DFT results

r²SCAN+D3(BJ) run on TiNb2MoS8 (Imm2), at 0.5 GPa finished: density of states within about 0.4 eV of the Fermi energy = 0.612 states/eV per atom
MACE-MPA-0 (machine-learned potential) run on SmFe2C2 (I4/mmm), -1.5% biaxial strain in the (100) plane finished: energy relative to the unstrained structure = 5.436 meV atom⁻¹, average in-plane stress (tensile positive) = -4.999 GPa
DFT (r2SCAN) run on LN-type zinc tin trioxide, (11-20) biaxial strain, ε = +1.5% finished: theoretical min. direct gap = 1.784 eV [measured: unstrained ZnSnO3 (R3c): band gap 3.4 eV]
DFT (r2SCAN) run on C14H14Cl2N2OZn (P-1) (remark: doubtful) finished: hole effective mass (harmonic mean over directions) = 1.995 m_e
vdW-DF3-opt2 run on Ag7Au (C2/m) (remark: doubtful: it includes the strain energy of another functional's geometry) finished: formation energy from the elements = -0.02 eV atom⁻¹
hybrid DFT (HSE06) run on Mg2Ti2Ir2InAl (P-4m2), (001) biaxial strain, ε = +0.5% finished: onset of the high-absorption region (α ≥ 10/μm) = 1.946 eV, R(589 nm) = 49.90 %, real part of the complex refractive index at 589 nm = 5.629, imaginary part of the refractive index at 589 nm = 1.002, real part of the complex refractive index at 193 nm = 1.952, imaginary part of the refractive index at 193 nm = 2.760
DFT (r2SCAN) run on HfTiP (P-62m) finished: density of states within about 0.2 eV of the Fermi energy = 0.843 states/eV per atom
DFT (PBEsol) run on GaAlAs2 (P3m1), cell parameters taken from GaAlP2 (remark: without LO-TO splitting) finished: highest Γ-point phonon frequency = 425 1/cm
DFT (r2SCAN) run on TaNbN2 (Pmma) finished: formation energy from the elements = -1.28 eV atom⁻¹
PET-OMAD-S (machine-learned potential) run on PdTl2Br4Cl2 (I4/mmm) finished: V/N = 27.2 Å³ per atom
DFT (r2SCAN) run on In2ScB2N5 (R3m) finished: density = 5.312 g/cm³, mean NN distance = 1.804 Å, lattice parameter a = 3.170 Å, c = 39.47 Å, mean bond length between the Sc site and its 4 nearest neighbours = 2.034 Å
r²SCAN+rVV10 run on PtZrVTe6 (Cm) (remark: doubtful) finished: V/N = 28.3 Å³ per atom
vdW-DF-C09 run on PbCd4Te5 (R3m) finished: theoretical min. direct gap = 0.881 eV
DFT (LDA) run on In9GaPb2 (P4/mmm) (remark: doubtful: it includes the strain energy of another functional's geometry) finished: formation energy from the elements = 0.02 eV atom⁻¹
hybrid DFT (HSE06) run on YbLa2O4I (P4/mmm), +3% biaxial strain in the (001) plane finished: (001) out-of-plane strain = -1.832 %
vdW-DF2 run on BaMg3O4 (Cmmm) finished: formation energy from the elements = -2.70 eV atom⁻¹